DFT results

C₂₈H₃₂ZnO₉ (C2, No. 5) (at the lattice parameters of C₂₈H₃₂CdO₉) was studied in r2SCAN+D4, where its computed E_g equals 3.06 eV. Within DFT-r2SCAN, pyrochlore Sn₂Bi₂O₇ (biaxially strained by +2% in the (110) plane) is found to have a computed E_g of 3.06 eV. In the lab, unstrained Sn2Bi2O7 (phase not stated) shows an optical gap of 2.79 eV (powder, direct-transition Tauc plot, UV-vis diffuse reflectance).